Computed values

Within LDA, a neutral O interstitial in ZrTiN2 (R-3m) (32-atom cell, from the pure elements) is found to have a formation energy of 0.4 eV. A neutral H interstitial defect in willemite-II silicon nitride (28-atom cell, Si-rich) was studied in PBEsol, where its formation energy equals 2.9 eV. A neutral P vacancy (site 2 of 6) in GaAlP2 (Cm) (36-atom cell, from the pure elements) was studied in r2SCAN, where its formation energy equals 4.0 eV. Within PBE+D3(BJ), a neutral Al-on-Te antisite (4-fold site) in NaAlTe2 (No. 38) (36-atom cell, from the pure elements) is found to have a formation energy of 2.5 eV. Within PBE, a neutral Zn-on-Si antisite in zinc silicon nitride (No. 156) (36-atom cell, from the pure elements) is found to have a formation energy of 1.5 eV. Within r2SCAN, a neutral missing Te atom (site 1 of 2) in Pb8SSe3Te4 (No. 12) (32-atom cell, from the pure elements) is found to have a formation energy of 2.4 eV. Within PBE, a neutral missing Mo atom (next to 3 S and 3 Se) in WMoS2Se2 (No. 156) (36-atom cell, from the pure elements) (remark: doubtful: it includes the strain energy of another functional's geometry) is found to have a formation energy of 5.3 eV. Within SevenNet-l3i5 (machine-learned potential), a neutral missing Mn atom in CsCl-type VMn (32-atom cell, Mn-rich) is found to have a formation energy of 2.8 eV. Within PBEsol, a neutral missing Sc atom in ordered Sc0.5In0.5N (No. 166) (under +2% of biaxial strain in the (0001) plane ({111} on the underlying cubic axes), 28-atom cell, from the pure elements) (remark: doubtful: it includes the strain energy of another functional's geometry) is found to have a formation energy of 8.8 eV. A neutral Sb-on-As antisite in ordered AlAs0.5Sb0.5 (No. 115) (32-atom cell, from the pure elements) was studied in PBEsol+D3(BJ) (remark: doubtful: it includes the strain energy of another functional's geometry), where its formation energy equals 0.4 eV. Within PBEsol, a neutral missing Ni atom in NiCu2 (No. 71) (27-atom cell, Cu-rich) is found to have a formation energy of 1.2 eV. A neutral missing O atom in magnesite (magnesium carbonate) (No. 167) (30-atom cell, from the pure elements) was studied in MACE-MPA-0 (machine-learned potential), where its formation energy equals 5.9 eV.